Simulation summary

Q: What does r²SCAN give for K$_{3}$Na$_{2}$LiTeO$_{6}$ (#9)?
A: The powder SHG coefficient is 0.32 pm/V, the largest second-harmonic generation d coefficient for all-parallel polarisations is 0.64 pm/V and the Miller δ is 0.055 pm/V.

Task: estimate the r²SCAN result for Al2BiSb (I-42d).
Answer: powder SHG coefficient 88.6 pm/V, largest second-harmonic generation d coefficient for all-parallel polarisations 121 pm/V and Miller δ 0.066 pm/V

In experiments on NaBrO3 (P213), the refractive index is 1.6168 (cubic, at 589 nm).
Task: estimate the r²SCAN result for sodium bromate (#198).
Answer: powder SHG coefficient 0.36 pm/V, largest second-harmonic generation d coefficient for all-parallel polarisations 0.49 pm/V, optical index n 1.634 and Miller δ 0.077 pm/V

Task: estimate the r²SCAN result for luzonite-type In$_{0.25}$Ga$_{0.75}$P.
Answer: powder SHG coefficient 41.8 pm/V, largest second-harmonic generation d coefficient for all-parallel polarisations 57.1 pm/V, optical index n 3.087 and Miller δ 0.067 pm/V

Task: estimate the r²SCAN result for NaH$_{2}$PO$_{4}$·2H$_{2}$O (#19).
Answer: powder SHG coefficient 0.16 pm/V, largest second-harmonic generation d coefficient for all-parallel polarisations 0.21 pm/V and Miller δ 0.099 pm/V

Task: estimate the r²SCAN result for SrCaSn$_{2}$O$_{6}$ (#31).
Answer: powder SHG coefficient 0.35 pm/V, largest second-harmonic generation d coefficient for all-parallel polarisations 0.85 pm/V and Miller δ 0.013 pm/V

Task: estimate the r²SCAN result for AgZn$_{2}$GaS$_{4}$ (#121).
Answer: powder SHG coefficient 10.6 pm/V, largest second-harmonic generation d coefficient for all-parallel polarisations 14.4 pm/V and Miller δ 0.093 pm/V

Q: What does r²SCAN give for Ba$_{2}$CaBi$_{2}$ (#36)?
A: The powder SHG coefficient is 20.8 pm/V, the largest second-harmonic generation d coefficient for all-parallel polarisations is 34.2 pm/V and the Miller δ is 0.050 pm/V.

Task: estimate the r²SCAN result for BaAg$_{2}$GeS$_{4}$ (#23).
Answer: powder SHG coefficient 8.37 pm/V, largest second-harmonic generation d coefficient for all-parallel polarisations 11.4 pm/V and Miller δ 0.072 pm/V

Task: estimate the r²SCAN result for AgB4O6F (C2).
Answer: powder SHG coefficient 0.90 pm/V, largest second-harmonic generation d coefficient for all-parallel polarisations 1.34 pm/V and Miller δ 0.263 pm/V

Q: What does r²SCAN give for Pb$_{3}$SnTe$_{4}$ (#31)?
A: The powder SHG coefficient is 177 pm/V, the largest second-harmonic generation d coefficient for all-parallel polarisations is 419 pm/V and the Miller δ is 0.072 pm/V.

Q: What does r²SCAN give for strontium tungstate (#36)?
A: The powder SHG coefficient is 6.36 pm/V, the largest second-harmonic generation d coefficient for all-parallel polarisations is 9.60 pm/V and the Miller δ is 0.141 pm/V.

Q: What does r²SCAN give for alpha-sodium metavanadate?
A: The powder SHG coefficient is 0.00 pm/V and the largest second-harmonic generation d coefficient for all-parallel polarisations is 0.00 pm/V.

Task: estimate the r²SCAN result for SrCaHf$_{2}$O$_{6}$ (#44).
Answer: powder SHG coefficient 0.64 pm/V, largest second-harmonic generation d coefficient for all-parallel polarisations 1.31 pm/V and Miller δ 0.022 pm/V

Q: What does r²SCAN give for CdBeTe$_{2}$ (#8)?
A: The powder SHG coefficient is 25.7 pm/V, the largest second-harmonic generation d coefficient for all-parallel polarisations is 44.0 pm/V and the Miller δ is 0.101 pm/V.

Q: What does r²SCAN give for Ag$_{2}$ScAlTe$_{4}$ (#82)?
A: The powder SHG coefficient is 67.7 pm/V, the largest second-harmonic generation d coefficient for all-parallel polarisations is 92.5 pm/V and the Miller δ is 0.224 pm/V.